Computed values

Cu2UO10P2 (space group C2/m, No. 12) by r2SCAN+U => shortest P–O bond length 1.51 angstrom, shortest U–O bond length 1.81 angstrom, shortest Cu–O bond length 1.97 angstrom
CoFeScB2 (space group I-4m2, No. 119) by DFT (r2SCAN) => net spin moment 0.5 μ_B/atom